According to CCSD(T) on pairs of molecules (with Hartree-Fock, MP2 and D4 for the rest), BF3 in P41212 has a lattice energy at the CCSD(T) level of 25.9 kJ mol⁻¹. According to CCSD(T) on pairs of molecules (with Hartree-Fock, MP2 and D4 for the rest), HClO in P212121 has a lattice energy at the CCSD(T) level of 43.1 kJ mol⁻¹.